Computed values

Within DFT (r2SCAN), tetragonal InCaN (P4/nmm) (remark: without LO-TO splitting) is found to have a highest zone-center phonon of 644 cm-1.
cubic Na$_{3}$TeF (Pm-3m) was studied in DFT (LDA) (remark: without LO-TO splitting), where its highest zone-center phonon equals 264 cm-1.
rhombohedral As$_{4}$Se$_{3}$ (R-3m) was studied in vdW-DF3-opt1 (remark: without LO-TO splitting), where its highest zone-center phonon equals 262 cm-1.
tetragonal TaTiC (I4$_{1}$md) was studied in DFT-PBEsol (remark: without LO-TO splitting), where its highest zone-center phonon equals 734 cm-1.
Within hybrid DFT (HSE06), cubic InScLaMg (F-43m) (remark: without LO-TO splitting) is found to have a highest zone-center phonon of 215 cm-1.
Within rVV10, monoclinic Mo$_{2}$WHfS$_{8}$ (C2) (remark: without LO-TO splitting) is found to have a highest zone-center phonon of 380 cm-1.
rhombohedral Mg$_{3}$S$_{2}$Se (R3m) was studied in DFT-PBEsol (remark: without LO-TO splitting), where its highest zone-center phonon equals 363 cm-1.
trigonal ordered CaAuAs$_{0.5}$P$_{0.5}$ (P3m1) ([0001], [11-20] shear strain component = +5.4%) was studied in PET-MAD-S 1.6 (machine-learned potential) (remark: without LO-TO splitting), where its highest zone-center phonon equals 221 cm-1.
Within hybrid DFT (HSE06), Ta2Nb7 (C2/m) (remark: without LO-TO splitting) is found to have a highest zone-center phonon of 191 cm-1.
trigonal Zr$_{4}$Ta$_{2}$C$_{3}$ (P3m1) was studied in DFT-PBEsol (remark: without LO-TO splitting), where its highest zone-center phonon equals 601 cm-1.
orthorhombic MnSr$_{2}$O$_{3}$ (Immm) was studied in DFT (r2SCAN) (remark: without LO-TO splitting), where its highest zone-center phonon equals 535 cm-1.
HgAl4As4Se (R3m) was studied in hybrid DFT (HSE06) (remark: without LO-TO splitting), where its highest zone-center phonon equals 396 cm-1.
Within DFT-PBEsol, Sc2AlIn (Fm-3m) (on the lattice of Sc2ZnIn) (remark: without LO-TO splitting) is found to have a highest zone-center phonon of 262 cm-1.
Within hybrid DFT (HSE06), Mg2Ta2Ti (I4/mmm) (remark: without LO-TO splitting) is found to have a highest zone-center phonon of 246 cm-1.
thortveitite-type In$_{2}$Ge$_{2}$O$_{7}$ (C2/m) was studied in DFT (r2SCAN) (remark: without LO-TO splitting), where its highest zone-center phonon equals 1020 cm-1.
LaTi2CoPd (I4mm) was studied in DFT-PBEsol (remark: without LO-TO splitting), where its highest zone-center phonon equals 274 cm-1.
Within MACE-MPA-0 (machine-learned potential), KAlGe (P-6m2) (remark: without LO-TO splitting) is found to have a highest zone-center phonon of 339 cm-1.
tetragonal ZnSiSb$_{2}$ (I-42d) ((100) biaxial strain, ε = +0.5%) was studied in hybrid DFT (HSE06) (remark: without LO-TO splitting), where its highest zone-center phonon equals 349 cm-1.
Within PET-OMat-S (machine-learned potential), hexagonal AuHf$_{4}$C$_{2}$P (P-6m2) (remark: without LO-TO splitting) is found to have a highest zone-center phonon of 525 cm-1.
orthorhombic CuIr$_{2}$ScB$_{2}$ (Cmmm) was studied in DFT-PBEsol (remark: without LO-TO splitting), where its highest zone-center phonon equals 644 cm-1.
Within hybrid DFT (HSE06), Hg2SeS (C2/m) (remark: without LO-TO splitting) is found to have a highest zone-center phonon of 338 cm-1.
Within hybrid DFT (HSE06), Pd3In (Pm-3m) (+1.5% biaxial strain in the (111) plane, other dimensions held) (remark: without LO-TO splitting) is found to have a highest zone-center phonon of 180 cm-1.
Within hybrid DFT (HSE06), tetragonal RhTi$_{2}$ (I4/mmm) (under biaxial strain of +1% in the (100) plane, other dimensions fixed) (remark: without LO-TO splitting) is found to have a highest zone-center phonon of 360 cm-1.
orthorhombic AlWO$_{4}$ (Cmmm) ((001) biaxial strain, ε = +2%) was studied in DFT-PBEsol (remark: without LO-TO splitting), where its highest zone-center phonon equals 821 cm-1.